r²SCAN run on CuRh₂Ti in P4/mmm, tetragonal finished: PDOS(E_F) of titanium 3d orbitals per eV per atom of Ti = 0.43, PDOS(E_F) of rhodium 4d orbitals per eV per atom of Rh = 1.22, PDOS(E_F) of copper 3d orbitals per eV per atom of Cu = 0.58
r²SCAN run on Ga₂Ni₃Hf in P6₃/mmc, hexagonal finished: PDOS(E_F) of hafnium 5d orbitals per eV per atom of Hf = 0.82, PDOS(E_F) of nickel 3d orbitals per eV per atom of Ni = 0.68, PDOS(E_F) of gallium 4s orbitals per eV per atom of Ga = 0.045, PDOS(E_F) of gallium 4p orbitals per eV per atom of Ga = 0.34
r²SCAN run on Zn6InGa2 in P4/mmm finished: PDOS(E_F) of zinc 3d orbitals per eV per atom of Zn = 0.008, PDOS(E_F) of indium 5s orbitals per eV per atom of In = 0.15, PDOS(E_F) of indium 5p orbitals per eV per atom of In = 0.19, PDOS(E_F) of gallium 4s orbitals per eV per atom of Ga = 0.087, PDOS(E_F) of gallium 4p orbitals per eV per atom of Ga = 0.33
r²SCAN run on Rh₁₂Mn₃Cr in P4/mmm, tetragonal finished: PDOS(E_F) of chromium 3d orbitals per eV per atom of Cr = 0.91, PDOS(E_F) of manganese 3d orbitals per eV per atom of Mn = 0.48, PDOS(E_F) of rhodium 4d orbitals per eV per atom of Rh = 0.99
r²SCAN run on ZnMoZr₂ in P4/mmm, tetragonal finished: PDOS(E_F) of zirconium 4d orbitals per eV per atom of Zr = 0.92, PDOS(E_F) of molybdenum 4d orbitals per eV per atom of Mo = 1.00, PDOS(E_F) of zinc 3d orbitals per eV per atom of Zn = 0.020
r²SCAN run on V₂CSb in R3̄m, rhombohedral finished: PDOS(E_F) of vanadium 3d orbitals per eV per atom of V = 0.56, PDOS(E_F) of carbon 2p orbitals per eV per atom of C = 0.055, PDOS(E_F) of antimony 5s orbitals per eV per atom of Sb = 0.013, PDOS(E_F) of antimony 5p orbitals per eV per atom of Sb = 0.22
r²SCAN run on MoTa₃ in P2₁/m, monoclinic finished: PDOS(E_F) of tantalum 5d orbitals per eV per atom of Ta = 0.80, PDOS(E_F) of molybdenum 4d orbitals per eV per atom of Mo = 0.50
r²SCAN run on AlIrMg₂ in P6₃/mmc, hexagonal finished: PDOS(E_F) of iridium 5d orbitals per eV per atom of Ir = 0.53, PDOS(E_F) of aluminum 3p orbitals per eV per atom of Al = 0.89
r²SCAN run on Al₃Rh₄Sc in P4/mmm, tetragonal finished: PDOS(E_F) of scandium 3d orbitals per eV per atom of Sc = 0.20, PDOS(E_F) of rhodium 4d orbitals per eV per atom of Rh = 0.26, PDOS(E_F) of aluminum 3p orbitals per eV per atom of Al = 0.15
r²SCAN run on Y2NiRu3 in R-3m finished: PDOS(E_F) of yttrium 4d orbitals per eV per atom of Y = 0.22, PDOS(E_F) of nickel 3d orbitals per eV per atom of Ni = 0.21, PDOS(E_F) of ruthenium 4d orbitals per eV per atom of Ru = 0.67
r²SCAN run on Pt₃NiLa₂Sb₄ in P4̄m2, tetragonal finished: PDOS(E_F) of lanthanum 5d orbitals per eV per atom of La = 0.38, PDOS(E_F) of lanthanum 4f orbitals per eV per atom of La = 0.075, PDOS(E_F) of nickel 3d orbitals per eV per atom of Ni = 0.54, PDOS(E_F) of platinum 5d orbitals per eV per atom of Pt = 0.17, PDOS(E_F) of antimony 5s orbitals per eV per atom of Sb = 0.025, PDOS(E_F) of antimony 5p orbitals per eV per atom of Sb = 0.21
r²SCAN run on Ag4Au3Sn2 in C2/m finished: PDOS(E_F) of silver 4d orbitals per eV per atom of Ag = 0.043, PDOS(E_F) of gold 5d orbitals per eV per atom of Au = 0.074, PDOS(E_F) of tin 5s orbitals per eV per atom of Sn = 0.098, PDOS(E_F) of tin 5p orbitals per eV per atom of Sn = 0.47
r²SCAN run on Sn₃ZnSr₃ in C2/m, monoclinic finished: PDOS(E_F) of strontium 4d orbitals per eV per atom of Sr = 0.18, PDOS(E_F) of zinc 3d orbitals per eV per atom of Zn = 0.003, PDOS(E_F) of tin 5s orbitals per eV per atom of Sn = 0.020, PDOS(E_F) of tin 5p orbitals per eV per atom of Sn = 0.13
r²SCAN run on Fe2Pd8As in C2/m finished: PDOS(E_F) of iron 3d orbitals per eV per atom of Fe = 0.81, PDOS(E_F) of palladium 4d orbitals per eV per atom of Pd = 0.32, PDOS(E_F) of arsenic 4s orbitals per eV per atom of As = 0.069, PDOS(E_F) of arsenic 4p orbitals per eV per atom of As = 0.49
r²SCAN run on Zr3Fe8Ge in R3m finished: PDOS(E_F) of zirconium 4d orbitals per eV per atom of Zr = 0.29, PDOS(E_F) of iron 3d orbitals per eV per atom of Fe = 0.32, PDOS(E_F) of germanium 4s orbitals per eV per atom of Ge = 0.020, PDOS(E_F) of germanium 4p orbitals per eV per atom of Ge = 0.24
r²SCAN run on Cu₂Ni₃Ti₂ in C2/m, monoclinic finished: PDOS(E_F) of titanium 3d orbitals per eV per atom of Ti = 0.66, PDOS(E_F) of nickel 3d orbitals per eV per atom of Ni = 0.29, PDOS(E_F) of copper 3d orbitals per eV per atom of Cu = 0.096